DFT (r2SCAN) gives a neutral Ge monovacancy in tetragonal Zr₂PdGe₂ [P4/mbm, tetragonal] (30-atom simulation cell) a mean outward displacement of first-shell atoms from the defect site of -0.047 Å and a maximum atomic displacement in the host lattice of 0.169 Å. DFT (r2SCAN) predicts that a neutral Al-on-Mn antisite in MnCoPtAl [F-43m] (32-atom cell) has a mean outward displacement of first-shell atoms from the defect site of -0.024 Å and a maximum atomic displacement in the host lattice of 0.037 Å.